Simulation summary

Calculations on the reaction O-H* + Hf(MeCp)2Me(OMe) → O-Hf(MeCp)2Me* + MeOH (Hf(MeCp)2Me(OMe) = methoxo(methyl)bis(methylcyclopentadienyl)hafnium) at a full inhibitor layer of butylphosphonic acid (bound by BuPO3H2 + OH* → PC4H10O3* + H2O; 3.3 per nm²), less one molecule per cell, on a-HfO2 (6.7 OH/nm²) (1.19 nm² periodic slab model) with ωB97M-V//r2SCAN+rVV10 (remark: not checked against measurements; from a constrained structure, not a true saddle; one patch of a glass that a learned potential made) yield a transition-state energy (relative to the separated reactants) of -0.36 eV, an activation barrier (from the adsorbed state) of 0.89 eV and a shift of the transition-state energy by the inhibitor (inhibited less uninhibited surface, each at its best site) of 0.39 eV. Calculations on the reaction Ru(EtCp)2 → C14H17Ru* + H* (by C-H scission; Ru(EtCp)2 = bis(ethylcyclopentadienyl)ruthenium) at a full inhibitor layer of aniline (bound by aniline → C6H6N* + ½ H2; 2.0 per nm²) on bare W(110) (1.48 nm² cell) with rev-vdW-DF2//r2SCAN+rVV10 (remark: not checked against measurements) yield a transition-state energy (relative to the separated reactants) of -0.28 eV, an activation barrier (from the adsorbed state) of 0.67 eV, a shift of the transition-state energy by the inhibitor (inhibited less uninhibited surface, each at its best site) of 3.18 eV and a reaction energy (from the separated reactants to the adsorbed products) of -1.13 eV. With ωB97M-V//r2SCAN+rVV10, we obtain for the reaction O-H* + MoCp2H2 → O-MoH(C5H5)2* + H2 (MoCp2H2 = bis(cyclopentadienyl)dihydridomolybdenum) at a full inhibitor layer of bis(dimethylamino)dimethylsilane (bound by SiMe2(NMe2)2 + H* → SiC4H12N* + C2H7N; 2.1 per nm²) on a-SiO2 (4.1 OH/nm²) (1.45 nm² periodic slab model) (remark: not checked against measurements; a spectator ligand has slipped on or left its metal; an unconfirmed saddle; one patch of a glass that a learned potential made; the slab has a lower form) a transition-state energy (relative to the separated reactants) of 2.28 eV, an activation barrier (from the adsorbed state) of 3.18 eV and a shift of the transition-state energy by the inhibitor (inhibited less uninhibited surface, each at its best site) of 2.08 eV. With PBE0-D3(BJ) on r2SCAN+rVV10 geometries, we obtain for the reaction Si-F + NH3 → Si-NH2 + HF of one molecule with one Si-F bond in amorphous Si36F8O68 representing fluorosilicate glass (SiOF) with 7 at.% F (at one 1.58 Å bond picked for a low transition state, with the attacked Si bonded to F at 1.58, O at 1.60, O at 1.61 and O at 1.62 Å, and the leaving F to Si at 1.58 Å, the 1st of 2 such) (remark: barely checked against measurements; the glass is a bond-switching model; other bonds change too; probably about 0.2 eV too low, to judge by coupled cluster on molecules; the highest of 2 saddles) a transition-state energy (relative to the free gas and the empty glass) of 0.54 eV and an activation barrier (from the molecule's lowest state beside the bond) of 0.72 eV. Calculations on the reaction O-H* + HfCl4 → O-HfCl3* + HCl at a full inhibitor layer of aniline (bound by aniline + OH* → C6H6N* + H2O; 4.5 per nm²) on a-Al2O3 (7.2 OH/nm²) (1.11 nm² periodic slab model) with HSE06-D3(BJ)//r2SCAN+rVV10 (remark: not checked against measurements; from a constrained structure, not a true saddle; one patch of a glass that a learned potential made; other bonds change too; the slab has a lower form) yield a transition-state energy (relative to the separated reactants) of 4.57 eV, an activation barrier (from the adsorbed state) of 5.01 eV and a shift of the transition-state energy by the inhibitor (inhibited less uninhibited surface, each at its best site) of 6.45 eV. Calculations on the reaction Si-O + H2O → Si-OH + H-O of one molecule with one Si-O bond in BSG dielectric containing four boron atoms per 15 silicon atoms (represented by Si30B8O72) (a single typical 1.62 Å bond between the attacked Si (bound to 4 O) and the leaving O (bound to 2 Si, bond angle 136°)) with PBE0-D3(BJ) on r2SCAN+rVV10 geometries (remark: barely checked against measurements; the glass is a bond-switching model; probably about 0.2 eV too low, to judge by coupled cluster on molecules; the highest of 2 saddles) yield a transition-state energy (relative to the free gas and the empty glass) of 1.37 eV and an activation barrier (from the molecule's lowest state beside the bond) of 1.34 eV. With r2SCAN+rVV10, we obtain for the reaction HfCp(OMe)3 → Hf(C5H5)(OMe)2* + OMe* (HfCp(OMe)3 = (cyclopentadienyl)trimethoxohafnium) at a full inhibitor layer of (dimethylamino)trimethylsilane (bound by SiMe3(NMe2) → SiC5H14N* + ½ H2; 1.9 per nm²) on bare ruthenium(0001) (1.57 nm² periodic slab model) (remark: not checked against measurements; from a constrained structure, not a true saddle; the inhibitors move aside, over an unknown barrier) a transition-state energy (relative to the separated reactants) of -0.52 eV and a shift of the transition-state energy by the inhibitor (inhibited less uninhibited surface, each at its best site) of 1.92 eV. Calculations on the reaction N-H* + MoOF4 → N-MoOF3* + HF at a full inhibitor layer of acetylacetone (enol) (bound by Hacac + NH2* → C5H7O2* + NH3; 3.4 per nm²), less one molecule per cell, on a-Si3N4 surface bearing 4.3 NH2 groups and 4.3 NH groups per nm² (1.16 nm² periodic slab model) with optB88-vdW//r2SCAN+rVV10 (remark: not checked against measurements; its edge-sharing tetrahedra may be unusually reactive; one patch of a glass that a learned potential made; the slab has a lower form) yield a transition-state energy (relative to the separated reactants) of 0.54 eV, an activation barrier (from the adsorbed state) of 1.81 eV, a shift of the transition-state energy by the inhibitor (inhibited less uninhibited surface, each at its best site) of 1.28 eV and a reaction energy (from the separated reactants to the separated products) of -0.08 eV. With r2SCAN+rVV10, we obtain for the reaction [C4H9S]* + MoCl5 → Cl* + [C4H9S]MoCl4 at a full inhibitor layer of butanethiol (bound by BuSH + OH* → C4H9S* + H2O; 2.7 per nm²) on a-TiO2 (4.1 OH/nm²) (1.46 nm² periodic slab model) (remark: not checked against measurements; from a constrained structure, not a true saddle; one patch of a glass that a learned potential made; the products lie above the transition state) a transition-state energy (relative to the separated reactants) of -1.48 eV. With PBE0-D3(BJ) on r2SCAN+rVV10 geometries, we obtain for the reaction C=C + H2O → C(OH)-CH of one molecule with one C=C bond in hydrogenated amorphous carbon with 36 atomic percent hydrogen (simulated as C96H54) (at one 1.34 Å bond picked for a low transition state, with the attacked C bonded to 3 C, and the double bond's other C to 1 H and 2 C at angles of 116° and 128° to the bond) (remark: barely checked against measurements; the glass is a bond-switching model; probably about 0.2 eV too low, to judge by coupled cluster on molecules) a transition-state energy (relative to the free gas and the empty glass) of 1.69 eV and an activation barrier (from the molecule's lowest state beside the bond) of 2.00 eV. With r2SCAN on r2SCAN+rVV10 geometries, we obtain for the reaction Si-O + H2O → Si-OH + H-O of one molecule with one Si-O bond in Si2N2O with an amorphous structure (at one Si–O–Si linkage of 122°, 1.63 Å breaking bond selected for a low-energy saddle point, target Si bonded to 3 O and 1 N, leaving O to 2 Si) (remark: barely checked against measurements; a learned potential made the glass; probably about 0.2 eV too low, to judge by coupled cluster on molecules; the attacked bond doesn't fully break) a transition-state energy (relative to the free gas and the empty glass) of 0.29 eV and an activation barrier (from the molecule's lowest state beside the bond) of 0.71 eV. With optB88-vdW//r2SCAN+rVV10, we obtain for the reaction [C4H9S]* + Mo(CO)6 → [C4H9S]Mo(CO)5* + CO at a full inhibitor layer of butanethiol (bound by BuSH → C4H9S* + ½ H2; 5.9 per nm²) on bare molybdenum(110) (1.54 nm² periodic slab model) (remark: not checked against measurements; a structure isn't fully relaxed; from a constrained structure, not a true saddle) a transition-state energy (relative to the separated reactants) of 5.08 eV and an activation barrier (from the adsorbed state) of 5.58 eV. Calculations on the reaction Si-N + HBr → Si-Br + H-N of one molecule with one Si-N bond in a-SiCN:H (39 at.% H, Si36N22C28H54) (for one 1.76 Å bond taken as typical, with N (3-fold coordinated by Si, at 106° and 117° to the bond) displaced from the attacked Si (coordinated to 1 H, 1 N and 2 C)) with r2SCAN on r2SCAN+rVV10 geometries (remark: barely checked against measurements; the glass is a bond-switching model; probably about 0.2 eV too low, to judge by coupled cluster on molecules; the highest of 2 saddles) yield a transition-state energy (relative to the free gas and the empty glass) of 0.68 eV. With rev-vdW-DF2//r2SCAN+rVV10, we obtain for the reaction Zr(NMe2)4 → Zr(NMe2)3* + NMe2* (Zr(NMe2)4 = tetrakis(dimethylamido)zirconium) at a full inhibitor layer of acetic acid (bound by AcOH + OH* → C2H3O2* + H2O; 4.5 per nm²), less one molecule per cell, on hydroxylated monoclinic ZrO2(-111), with 4.5 bridging OH per nm² (1.33 nm² cell) (remark: not checked against measurements; from a constrained structure, not a true saddle) a transition-state energy (relative to the separated reactants) of 0.31 eV, an activation barrier (from the adsorbed state) of 1.14 eV and a shift of the transition-state energy by the inhibitor (inhibited less uninhibited surface, each at its best site) of 1.36 eV. Calculations on the reaction P=O + H2O → P(OH)-OH of one molecule with one P=O bond in PSG with a cation fraction P/(P + Si) of 1/9 (model Si32P4O74) (at one 1.46 Å bond picked as typical, with the attacked P bonded to 4 O, and the double bond's O to 1 P) with r2SCAN on r2SCAN+rVV10 geometries (remark: barely checked against measurements; the glass is a bond-switching model; probably about 0.2 eV too low, to judge by coupled cluster on molecules) yield a transition-state energy (relative to the free gas and the empty glass) of 1.21 eV and an activation barrier (from the molecule's lowest state beside the bond) of 1.64 eV. With r2SCAN+rVV10, we obtain for the reaction [C2H3O2]* + Ru(EtCp)2 → EtCp* + [C2H3O2]Ru(EtCp)* (Ru(EtCp)2 = bis(ethylcyclopentadienyl)ruthenium) at a full inhibitor layer of acetic acid (bound by AcOH → C2H3O2* + ½ H2; 6.7 per nm²) on bare copper(111) (1.48 nm² periodic slab model) (remark: not checked against measurements; a surface atom is drawn up, over an unknown barrier; from a constrained structure, not a true saddle) a transition-state energy (relative to the separated reactants) of 4.16 eV and an activation barrier (from the adsorbed state) of 4.67 eV. Calculations on the reaction Hf(NMe2)4 → Hf(NMe2)3* + NMe2* (Hf(NMe2)4 = tetrakis(dimethylamido)hafnium) at a full inhibitor layer of aniline (bound by aniline + OH* → C6H6N* + H2O; 4.2 per nm²) on Cu2O(100) with 5.6 bridging OH/nm² (model of native copper oxide) (1.43 nm² periodic slab model) with HSE06-D3(BJ)//r2SCAN+rVV10 (remark: not checked against measurements; from a constrained structure, not a true saddle) yield a transition-state energy (relative to the separated reactants) of 5.14 eV and an activation barrier (from the adsorbed state) of 5.89 eV. Calculations on the reaction Ru(tmm)(CO)3 → C7H5O3Ru* + H* (by C-H scission; Ru(tmm)(CO)3 = tricarbonyl(trimethylenemethane)ruthenium) at a full inhibitor layer of bis(dimethylamino)dimethylsilane (bound by SiMe2(NMe2)2 → SiC6H17N2* + ½ H2; 0.7 per nm²) on bare cobalt(0001) (1.47 nm² periodic slab model) with r2SCAN+rVV10 (remark: not checked against measurements) yield a transition-state energy (relative to the separated reactants) of -1.49 eV, an activation barrier (from the adsorbed state) of 0.64 eV, a shift of the transition-state energy by the inhibitor (inhibited less uninhibited surface, each at its best site) of 0.90 eV and a reaction energy (from the separated reactants to the adsorbed products) of -2.02 eV. With HSE06-D3(BJ)//r2SCAN+rVV10, we obtain for the reaction Ru(EtCp)2 → C14H17Ru* + H* (by C-H scission; Ru(EtCp)2 = bis(ethylcyclopentadienyl)ruthenium) at a full inhibitor layer of butanethiol (bound by BuSH + OH* → C4H9S* + H2O; 5.7 per nm²), less one molecule per cell, on model of the native oxide film on cobalt, wurtzite CoO(0001) with bridging OH at a surface density of 5.7 nm⁻² (1.40 nm² periodic slab model) (remark: not checked against measurements; from a constrained structure, not a true saddle) a transition-state energy (relative to the separated reactants) of 2.86 eV, an activation barrier (from the adsorbed state) of 3.44 eV and a shift of the transition-state energy by the inhibitor (inhibited less uninhibited surface, each at its best site) of 2.71 eV. Calculations on the reaction O-H* + SiMe3(NMe2) → O-SiMe3* + HNMe2 (first ligand exchange) on hydroxylated wurtzite ZnO(0001) with 5.6 bridging OH/nm² (1.08 nm² simulation cell) with HSE06-D3(BJ)//r2SCAN+rVV10 (remark: r2SCAN+rVV10 missed its lab check on barriers; a higher saddle may lie on the way; the polar slab has an unscreened field) yield a transition-state energy (relative to the separated reactants) of -0.02 eV and a reverse barrier (from the adsorbed products) of 1.57 eV.